HSE06 on r2SCAN geometries run on gallium zinc oxide (amorphous, 1 Ga per 5 Zn), Ga atom (bonded to 4 O; 3.20 Å from the defect) at an O vacancy (charge +2; the missing O was bonded to 1 Ga and 3 Zn; nearest metals Zn at 2.2 Å, Zn at 2.4 Å, Zn at 2.8 Å, Ga at 2.9 Å and Ga at 3.1 Å) (remark: such values missed their lab check; a learned potential made the glass; includes a lasting rearrangement of the glass) finished: ⁷¹Ga NMR quadrupolar coupling parameter C_Q = 18.4 MHz
HSE06 on r2SCAN geometries run on amorphous oxide with a metal composition of In:Ga:Zn = 2:3:1, Ga atom (bonded to 4 O at 1.83 to 1.88 Å) (the lower in coupling of 2 such), quenched structure 5, no defects (remark: such values missed their lab check; a learned potential made the glass) finished: ⁷¹Ga NMR quadrupolar coupling parameter C_Q = -15.5 MHz
HSE06 on r2SCAN geometries run on amorphous oxide with a metal composition of In:Ga:Zn = 1:4:1, Ga atom (bonded to 4 O at 1.80 to 1.89 Å), quenched structure 6, no defects (remark: such values missed their lab check; a learned potential made the glass; the sign means little, as η is near 1) finished: ⁷¹Ga NMR quadrupolar coupling parameter C_Q = -11.7 MHz
HSE06 on r2SCAN geometries run on amorphous In-Ga-Zn oxide (In:Ga:Zn = 1:3:6), Ga atom (bonded to 4 O at 1.81 to 1.86 Å), defect-free, quenched sample 8 (remark: such values missed their lab check; a learned potential made the glass) finished: ⁷¹Ga NMR quadrupolar coupling parameter C_Q = 18.2 MHz
HSE06 on r2SCAN geometries run on amorphous oxide with a metal composition of In:Ga:Zn = 3:2:1, Ga atom (neighbours O at 1.86, 1.87 and 1.88 Å; H at 1.57 Å; nearest metal Zn at 3.15 Å; 1.57 Å from the defect) at an O vacancy with one H 3.5 Å away (charge -1; as H on metal; the missing O was bonded to 1 Ga and 3 Zn; the metals nearest to the vacant site are Zn at 1.5 Å, Ga at 1.7 Å, Zn at 2.0 Å, In at 3.3 Å and Ga at 3.5 Å) (remark: such values missed their lab check; a learned potential made the glass; metals trap two of the electrons, and in HSE06 such forms are almost never as stable as charge +1) finished: ⁷¹Ga NMR quadrupolar coupling parameter C_Q = -15.2 MHz, electric-field-gradient (EFG) asymmetry η = 0.79
LAK on r2SCAN geometries run on amorphous Ga-Zn oxide (Ga:Zn = 2:1), Ga atom (bonded to 4 O and 1 H; to 4 O without the defect; 1.62 Å from the defect) at an O vacancy holding one H (charge +1; as H on metal; the missing O was bonded to 2 Ga and 1 Zn; nearest metals Ga at 1.6 Å, Zn at 1.9 Å, Ga at 2.1 Å, Zn at 3.4 Å and Zn at 3.7 Å) (remark: such values missed their lab check; a learned potential made the glass) finished: ⁷¹Ga NMR quadrupolar coupling parameter C_Q = -16.7 MHz
HSE06 on r2SCAN geometries run on gallium zinc oxide (amorphous, 1 Ga per 1 Zn), Ga atom (bonded to 4 O; 3.75 Å from the defect) at an O vacancy holding one H (charge -1; as H on metal; the missing O was bonded to 2 Ga and 2 Zn; nearest metals Ga at 1.1 Å, Ga at 1.7 Å, Zn at 2.3 Å, Zn at 2.4 Å and Zn at 3.5 Å) (remark: such values missed their lab check; a learned potential made the glass; metals trap two of the electrons) finished: ⁷¹Ga NMR quadrupolar coupling parameter C_Q = 23.0 MHz
LAK on r2SCAN geometries run on amorphous In-Ga oxide (In:Ga = 1:5), Ga atom (bonded to 5 O; 3.84 Å from the defect) at interstitial H (charge -1; as H on metal; nearest metals Ga at 1.6 Å, Ga at 1.9 Å, Ga at 2.6 Å, Ga at 2.9 Å and Ga at 3.0 Å) (remark: such values missed their lab check; a learned potential made the glass; usually not the lowest form at this charge) finished: ⁷¹Ga NMR quadrupolar coupling parameter C_Q = 23.6 MHz